Calculated properties

HISS predicts that Vac_{S}^{0} in Rb2Zn2OS2 [C2/m] (28-atom cell) has a calculated widest DOS gap near the Fermi level E_F of 2.168 eV and a calculated highest occupied to lowest unoccupied eigenvalue gap of 2.168 eV. PBEsol+SOC gives the (0001) surface of CoNi2 [P-3m1] (6.0 Å film) a surface energy γ of 2.17 J/m2. DFT-PBEsol predicts that SrRhGa [P4/nmm] has a softest optical mode frequency at q = 0 (negative if unstable) of 93.17 cm^-1. DFT-HSE06 gives a (100) slab of TiTa [Cmmm] (9.3 Å film) (remark: doubtful: the cells may differ in a second way, such as a distortion that only some of them made, so their differences needn't come from the stated change) a workfunction of 4.67 eV.